{"compound": "the product complex of the gas-phase ligand exchange SiH(CH3)2(N(CH3)2) + Al(CH3)3 → Si(CH3)3(N(CH3)2) + AlH(CH3)2", "system": "singlet", "method": "r2SCAN-D4//ωB97X-D3(BJ)", "remark": "not checked against measurements", "enthalpy relative to the separated reactants at 298 K [kJ mol⁻¹]": -111.1}
{"compound": "reactant complex of the gas-phase ligand exchange Ti(CH3)2CpCl + Al(CH3)3 → Ti(CH3)3Cp + Al(CH3)2Cl", "system": "S = 0", "method": "r2SCAN-D4//ωB97X-D3(BJ)", "remark": "not checked against measurements", "enthalpy relative to the separated reactants at 298 K [kJ mol⁻¹]": -39.4}
{"compound": "encounter complex of HfI4 and CH3C(O)OH in the gas-phase protolysis yielding Hf(CH3C(O)O)I3 and HI", "system": "S = 0", "method": "PW6B95-D3(BJ)//ωB97X-D3(BJ)", "remark": "not checked against measurements", "enthalpy relative to the separated reactants at 298 K [kJ mol⁻¹]": -78.1}
{"compound": "product-side complex on the gas-phase silylation pathway from ZrF4 + SiHCl3 to Zr(SiCl3)F3 + HF", "system": "S = 0", "method": "r2SCAN-D4//ωB97X-D3(BJ)", "remark": "not checked against measurements", "enthalpy relative to the separated reactants at 298 K [kJ mol⁻¹]": 153.4}
{"compound": "pre-reaction complex of the gas-phase protolysis Sn(CH3)3F + HF → Sn(CH3)2F2 + CH4", "system": "S = 0", "method": "PW6B95-D3(BJ)//ωB97X-D3(BJ)", "remark": "not checked against measurements", "enthalpy relative to the separated reactants at 298 K [kJ mol⁻¹]": -41.1}
{"compound": "product complex of the gas-phase silylation Cu(iPr-amd) + SiHCl3 → Cu(SiCl3) + HiPr-amd", "system": "singlet; HiPr-amd: N,N'-diisopropylacetamidine, iPr-amd: N,N'-diisopropylacetamidinate", "method": "r2SCAN-D4//ωB97X-D3(BJ)", "remark": "not checked against measurements", "enthalpy relative to the separated reactants at 298 K [kJ mol⁻¹]": -226.5}
{"compound": "intermediate of the gas-phase ligand exchange Nb(CH3O)5 + SiH3N(CH3)2 → Nb(N(CH3)2)(CH3O)4 + SiH3OCH3", "system": "in the singlet state, with the new bonds and those yet to be cleaved", "method": "ωB97M-V//ωB97X-D3(BJ)", "remark": "not checked against measurements", "enthalpy relative to the separated reactants at 298 K [kJ mol⁻¹]": -65.6}
{"compound": "product complex of the gas-phase abstraction Ru(chd)(CO)3 + O → Ru(cyclo[CH2CHCHCHCHCH])(CO)3 + OH", "system": "triplet; chd: 1,3-cyclohexadiene", "method": "ωB97M-V//ωB97X-D3(BJ) (ωB97X-V for some structures)", "remark": "not checked against measurements", "enthalpy relative to the separated reactants at 298 K [kJ mol⁻¹]": -227.7}
{"compound": "reactant complex of the gas-phase protolysis TaH2Cp2Cl + HCl → TaHCp2Cl2 + H2", "system": "S = 0", "method": "PBE0-D3(BJ)//ωB97X-D3(BJ)", "remark": "not checked against measurements", "enthalpy relative to the separated reactants at 298 K [kJ mol⁻¹]": -35.0}
{"compound": "complex between the products AlH(CH3)(OOH) and CH4 of the gas-phase AlH(CH3)2 + H2O2 protolysis", "system": "S = 0", "method": "ωB97M-V//ωB97X-D3(BJ)", "remark": "not checked against measurements", "enthalpy relative to the separated reactants at 298 K [kJ mol⁻¹]": -160.5}
{"compound": "reactant complex of the gas-phase ligand exchange Sn(N(CH3)2)4 + BH3 → SnH(N(CH3)2)3 + BH2N(CH3)2", "system": "S = 0", "method": "r2SCAN-D4//ωB97X-D3(BJ)", "remark": "not checked against measurements", "enthalpy relative to the separated reactants at 298 K [kJ mol⁻¹]": -170.4}
{"compound": "MoO2(CH3)2···Al(CH3)2Cl product complex formed by gas-phase ligand exchange between MoO2(CH3)Cl and Al(CH3)3", "system": "S = 0", "method": "PW6B95-D3(BJ)//ωB97X-D3(BJ)", "remark": "not checked against measurements", "enthalpy relative to the separated reactants at 298 K [kJ mol⁻¹]": -159.0}
{"compound": "the reactant complex of the gas-phase ligand exchange Al(CH3)2Cl + Si(CH3)3(N(CH3)2) → Al(N(CH3)2)(CH3)Cl + Si(CH3)4", "system": "singlet", "method": "PW6B95-D3(BJ)//ωB97X-D3(BJ)", "remark": "not checked against measurements", "enthalpy relative to the separated reactants at 298 K [kJ mol⁻¹]": -120.0}
{"compound": "the reactant complex of the gas-phase protolysis ZrCl4 + CH3CH2OH → Zr(CH3CH2O)Cl3 + HCl", "system": "singlet", "method": "r2SCAN-D4//ωB97X-D3(BJ)", "remark": "not checked against measurements", "enthalpy relative to the separated reactants at 298 K [kJ mol⁻¹]": -78.2}
{"compound": "prereaction complex for the ligand exchange TiH3Br(g) + SiH4(g) → TiH4(g) + SiH3Br(g)", "system": "S = 0", "method": "PW6B95-D3(BJ)//ωB97X-D3(BJ)", "remark": "not checked against measurements", "enthalpy relative to the separated reactants at 298 K [kJ mol⁻¹]": -41.7}
{"compound": "prereaction complex for the ligand exchange TaH(CH3O)4(g) + AlH3(g) → TaH2(CH3O)3(g) + AlH2(CH3O)(g)", "system": "S = 0", "method": "ωB97M-V//ωB97X-D3(BJ)", "remark": "not checked against measurements", "enthalpy relative to the separated reactants at 298 K [kJ mol⁻¹]": -129.1}
{"compound": "reactant complex of the gas-phase protolysis Al(CH3CH(CH3)O)(CH3)F + HF → Al(CH3CH(CH3)O)F2 + CH4", "system": "S = 0", "method": "PW6B95-D3(BJ)//ωB97X-D3(BJ)", "remark": "not checked against measurements", "enthalpy relative to the separated reactants at 298 K [kJ mol⁻¹]": -44.8}
{"compound": "intermediate in the gas-phase oxidative addition of GeH4 to RhCl(PF3) to give RhH(GeH3)Cl(PF3)", "system": "2S + 1 = 3, old and new bonds coexisting", "method": "r2SCAN-D4//ωB97X-D3(BJ)", "remark": "not checked against measurements", "enthalpy relative to the separated reactants at 298 K [kJ mol⁻¹]": -76.4}
{"compound": "the product complex of the gas-phase protolysis Mo(OH)F5 + H2O → Mo(OH)2F4 + HF", "system": "singlet", "method": "r2SCAN-D4//ωB97X-D3(BJ)", "remark": "not checked against measurements", "enthalpy relative to the separated reactants at 298 K [kJ mol⁻¹]": -29.9}
{"compound": "product complex of the gas-phase ligand exchange Al(N(CH3)2)3 + Si2H6 → AlH(N(CH3)2)2 + CH3N(CH3)SiH2SiH3", "system": "S = 0", "method": "PBE0-D3(BJ)//ωB97X-D3(BJ)", "remark": "not checked against measurements", "enthalpy relative to the separated reactants at 298 K [kJ mol⁻¹]": -57.3}
{"compound": "the reactant complex of the gas-phase abstraction MoCl4 + SiCl3 → MoCl3 + SiCl4", "system": "quartet", "method": "PW6B95-D3(BJ)//ωB97X-D3(BJ)", "remark": "not checked against measurements", "enthalpy relative to the separated reactants at 298 K [kJ mol⁻¹]": -51.3}
{"compound": "the reactant complex of the gas-phase protolysis MoO(CH3O)2Cl2 + CH3OH → MoO(CH3O)3Cl + HCl", "system": "singlet", "method": "r2SCAN-D4//ωB97X-D3(BJ)", "remark": "not checked against measurements", "enthalpy relative to the separated reactants at 298 K [kJ mol⁻¹]": -44.5}
{"compound": "ReHCl4···Al(CH3)2Cl product complex formed by gas-phase ligand exchange between ReCl5 and AlH(CH3)2", "system": "triplet spin state", "method": "r2SCAN-D4//ωB97X-D3(BJ)", "remark": "not checked against measurements; strong spin-orbit coupling is left out", "enthalpy relative to the separated reactants at 298 K [kJ mol⁻¹]": -210.4}
{"compound": "intermediate in the gas-phase exchange of ligands between YCl3 and Al(C2H5)3 to give Y(C2H5)Cl2 and Al(C2H5)2Cl", "system": "in the singlet state, with the new bonds and those yet to be cleaved", "method": "r2SCAN-D4//ωB97X-D3(BJ)", "remark": "not checked against measurements", "enthalpy relative to the separated reactants at 298 K [kJ mol⁻¹]": -149.4}